* Ca2Ag4Al5 (Fmmm): SG4 density of states within about 0.4 eV of the Fermi energy 0.322 states/eV per atom
* WAl4 (Cm): OFR2 density of states within about 0.4 eV of the Fermi energy 0.326 states/eV per atom